{"compound": "ZrSnS₄", "system": "two-dimensional crystal", "method": "WC", "electron affinity [eV]": 6.30}
{"compound": "Sb₂S₃", "system": "two-dimensional crystal, in-plane strain: +2.4%, biaxial", "method": "revPBE+D3(BJ)", "electron affinity [eV]": 4.52}
{"compound": "PbSe", "system": "two-dimensional crystal", "method": "PW91", "electron affinity [eV]": 3.27}
{"compound": "HfS₂", "system": "two-dimensional crystal, uniaxially strained by +2% along a shortest lattice vector", "method": "PBE", "electron affinity [eV]": 5.06}
{"compound": "GeS", "system": "sheet", "method": "PBE0@PBE", "electron affinity [eV]": 2.77}
{"compound": "BiInBr₆", "system": "two-dimensional crystal, in-plane strain: +1.2%, biaxial", "method": "HSE06", "electron affinity [eV]": 3.79}
{"compound": "W₂MoS₆", "system": "two-dimensional crystal", "method": "LDA", "electron affinity [eV]": 4.17}
{"compound": "ordered In₀.₅Ga₀.₅Te", "system": "two-dimensional crystal", "method": "r²SCAN+rVV10", "remark": "doubtful", "electron affinity [eV]": 3.89}